| Formula | Space group | Theory | Result |
|---|---|---|---|
| Bi₃InTe₆ | Cmc2₁, no. 36 | PET-OMat-S (machine-learned potential) | VRH shear modulus G 7.03 GPa; Young's modulus (Voigt–Reuss–Hill average) 19.10 GPa; isotropic Poisson ratio (VRH) 0.359; aggregate compressional wave velocity V_P 2.172 km/s; S-wave velocity of the polycrystalline material 1.019 km/s; elastic-constant Debye temperature T_D 102.5 K |
| chalcopyrite CdSnSb₂ | - | DFT-LDA | VRH shear modulus G 21.02 GPa; Young's modulus (Voigt–Reuss–Hill average) 54.75 GPa; elastic constant C11 65.35 GPa; elastic constant C12 37.08 GPa; elastic constant C13 36.76 GPa; elastic constant C33 64.17 GPa |